Computed values

GGA-PBEsol run on ZnSiPAs in R3m, -3% biaxial strain in the (0001) plane (remark: doubtful: it includes the strain energy of another functional's geometry) finished: energy relative to the unstrained cell = 1.941 meV/atom
CHGNet 0.3.0 (machine-learned potential) run on rhombohedral cobalt(II) carbonate in R-3c, #167, +3% uniaxial strain along [0001] finished: energy relative to the unstrained cell = 0.905 meV/atom, uniaxial stress, positive in tension = 1.317 GPa
LDA run on orthorhombic HfO4Sn in Cmmm, #65, -2.25% biaxial strain in the (001) plane finished: energy relative to the unstrained cell = 13.90 meV/atom, mean in-plane stress, positive in tension = -8.278 GPa
GFN1-xTB (tight binding) run on orthorhombic GeSi3 in Pmc21, #26, +6.75% shear strain between [001] and [100] finished: energy relative to the unstrained cell = 10.24 meV/atom, shear stress = 2.138 GPa